When a (0 0 1)-oriented surface of NpB₁₂ (space group Fm3̄m, #225) (11.1 Å film) is calculated with CHGNet 0.3.0 (machine-learned potential), the specific surface energy is 2.16 J m⁻². When a (0 1 0)-oriented surface of Al₂In₂PSb₃ (space group Cm, #8) (8.7 Å film) is calculated with HSEsol (remark: doubtful: it includes the strain energy of another functional's geometry), the specific surface energy is 0.59 J m⁻². We ran OFR2 on a (0 1 0)-oriented surface of Al₅Cu₄Co (space group C2/m, #12) (8.0 Å film) (remark: doubtful: it includes the strain energy of another functional's geometry) and found that its specific surface energy is 1.58 J m⁻². When a (112̄0)-oriented surface of NiZrGe (space group P6₃mc, #186) (4.1 Å film) is calculated with r2SCAN meta-GGA, the specific surface energy is 2.01 J m⁻². When a (0 0 1)-oriented surface of wolframite NbInO₄ (5.1 Å film) is calculated with GGA-PBEsol, the specific surface energy is 1.15 J m⁻². We ran r²SCAN+D3(BJ)-ATM+SOC on a (101̄0)-oriented surface of AuV₆ (space group R3̄, #148) (16.1 Å film) (remark: doubtful: it includes the strain energy of another functional's geometry) and found that its specific surface energy is 2.81 J m⁻². We ran GGA-PBEsol on a (1 0 0)-oriented surface of Sc₄CP₂ (space group Pbam, #55) (12.9 Å film) and found that its specific surface energy is 1.80 J m⁻². When the (001) surface of Ti8Zn (space group I4/mmm) (3.9 Å film) is calculated with PET-OMat-S (machine-learned potential), the specific surface energy is 1.41 J m⁻². We ran GGA-PBEsol on a (112̄0)-oriented surface of Cu₂NiRu (space group R3m, #160) (3.9 Å film) and found that its specific surface energy is 2.45 J m⁻². When the (100) surface of YPdAuAg (space group I-4m2) (4.2 Å film) is calculated with GGA-PBEsol, the specific surface energy is 1.28 J m⁻². We ran HSE06 hybrid DFT on a (101̄0)-oriented surface of GaCuLa (space group P6̄2m, #189) (12.2 Å film) (remark: doubtful: it includes the strain energy of another functional's geometry) and found that its specific surface energy is 1.00 J m⁻². We ran PET-OMAD-S (machine-learned potential) on a (0 1 0)-oriented surface of W₂Ta₃C₅ (space group Immm, #71) (6.6 Å film) and found that its specific surface energy is 1.45 J m⁻².